{"compound": "one additional H atom incorporated in an amorphous TaC matrix", "system": "in one cell, at the highest saddle of the easiest endless path, with nearby atoms C 1.76, Ta 1.83, Ta 1.92 Å away", "method": "DFT (r2SCAN)", "remark": "a learned potential made the glass", "q_Bader(H) [e]": -0.44, "est. partial vol. of H [Å^3]": 2.0, "displacement of the most displaced host atom (C) [angstrom]": 0.24}